DFT results

compound & symmetry & functional & result \\
\hline
Sc2AsS & R-3m & PBEsol & bulk modulus 99 GPa \\
Ta2AsP & Cm & r2SCAN & mean distance from Ta to its 6 nearest neighbours 2.576 Å \\